Computed values

formula & symmetry & system & method & result \\
\hline
GaB3Sb3As & Pmm2 & - & HSE06 & calculated Eg 0.9 eV \\
La2AsTe & R-3m & (11-20) biaxial strain, ε = +1% & r2SCAN & density of states N(E) averaged over approximately EF ± 0.2 eV 0.446 states/eV per atom; Fermi velocity averaged over the Fermi surface 5.301 10⁵ m/s; elastic strain energy 2.276 meV/atom; mean in-plane normal stress in the tension-positive convention 1.132 GPa \\
HfSc2Zn & P4/mmm & - & PBEsol & density of states N(E) averaged over approximately EF ± 0.2 eV 1.033 states/eV per atom; Fermi velocity averaged over the Fermi surface 2.259 10⁵ m/s; shear modulus (VRH average) 43.23 GPa; modulus of elasticity (Hill average) 109.9 GPa; elastic stiffness constant C11 128.3 GPa; elastic stiffness constant C12 48.80 GPa \\
SnBaS3 & R-3c & - & PBEsol & elastic stiffness constant C33 83.64 GPa; elastic stiffness constant C44 9.03 GPa; Poisson's ratio (Hill) 0.408; longitudinal wave velocity of the polycrystalline aggregate 4.091 km s⁻¹; transverse wave speed cT in a polycrystalline solid 1.610 km s⁻¹; θD from elastic constants 186.3 K \\